## Au2Zn (I4/mmm)
DFT (r2SCAN) results
cell volume per atom: 16.2 Å³/atom

## HgGa4Sb4Se (R3m)
GW (G0W0 from HSE06) results
calculated E_gap: 0.62 eV

## ZnPaF6 (Fm-3m)
DFT (r2SCAN) results
abs(m_spin) on Pa (SOC): 0.75 μB
total m_s (with SOC): 0.95 μB per formula unit

## SrBiPuO6 (P-31c)
r2SCAN+U results
mean Bader charge on strontium atoms: 1.70 e
mean Bader charge on bismuth atoms: 2.00 e
mean Bader charge on plutonium atoms: 2.72 e
mean Bader charge on oxygen atoms: -1.07 e